Compound; Space group; Functional; Result
Ti3HfAl2C2; P3m1; PET-OMat-S (machine-learned potential); "shear modulus (Hill average) 102.4 GPa; Young's modulus (Hill average) 244.7 GPa; elastic constant C11 276.2 GPa; elastic constant C12 66.67 GPa; elastic constant C13 59.25 GPa; elastic constant C33 277.3 GPa"
Zn3Se2Te; I-4m2; Stillinger-Weber (force field); "shear modulus (Hill average) 31.08 GPa; Young's modulus (Hill average) 81.80 GPa; elastic constant C11 132.2 GPa; elastic constant C12 45.39 GPa; elastic constant C13 54.66 GPa; elastic constant C33 97.08 GPa"
ScSi2NbO8; I-4; PET-OMat-S+D3(BJ) (machine-learned potential); "shear modulus (Hill average) 102.5 GPa; Young's modulus (Hill average) 267.2 GPa; elastic constant C11 436.3 GPa; elastic constant C12 187.3 GPa; elastic constant C13 136.1 GPa; elastic constant C33 300.9 GPa"
WCo3AlCu; I4/mmm; PET-OMat-S (machine-learned potential); "shear modulus (Hill average) 82.40 GPa; Young's modulus (Hill average) 216.1 GPa; highest zone-centre vibration of the computed cell 330.9 cm⁻¹; energy of mixing from WCo3Al2 and WCo3Cu2 in the P4/mmm structure 1.204 meV/atom; Poisson's ratio (Hill average) 0.311; longitudinal speed of sound in a polycrystal 5.381 km/s"
KNa2Sb; R3m; GGA-PBEsol; "shear modulus (Hill average) 8.23 GPa; Young's modulus (Hill average) 20.19 GPa; elastic constant C11 39.77 GPa; elastic constant C12 11.96 GPa; elastic constant C13 2.37 GPa"
WMoRu4Ag2; Amm2; PET-OMAD-S (machine-learned potential); "shear modulus (Hill average) 79.91 GPa; Young's modulus (Hill average) 214.5 GPa; Poisson's ratio (Hill average) 0.342; longitudinal speed of sound in a polycrystal 5.090 km/s; transverse speed of sound in a polycrystal 2.492 km/s; elastic Debye temperature 341.6 K"
AgRhGeS4; Imma; PET-OMAD-S (machine-learned potential); "shear modulus (Hill average) 36.90 GPa; Young's modulus (Hill average) 97.72 GPa; Poisson's ratio (Hill average) 0.324; longitudinal speed of sound in a polycrystal 5.165 km/s; transverse speed of sound in a polycrystal 2.635 km/s; elastic Debye temperature 333.1 K"
KTl2InBr4; P2/m; GGA-PBEsol; "shear modulus (Hill average) 7.21 GPa; Young's modulus (Hill average) 19.26 GPa; Poisson's ratio (Hill average) 0.335; longitudinal speed of sound in a polycrystal 2.358 km/s; transverse speed of sound in a polycrystal 1.174 km/s"